Within GGA-PBEsol, Br2Li4O [I4/mmm, no. 139] is found to have a volume of 14.7 Å³ per atom.
The (0001) surface of Ta4Mo [R-3m] (14.1 Å film) was studied in r²SCAN, where its work function equals 3.60 eV.
Within r²SCAN, an ultrathin sheet of Se2Ta is found to have a lattice constant a of 3.468 Å and a height between the outermost atoms of 3.316 Å.
Within PET-OMat-S (machine-learned potential), a neutral Al interstitial in Sc12TiAl3 [P4/mmm] (32-atom cell, from the pure elements) is found to have a formation energy of 1.35 eV.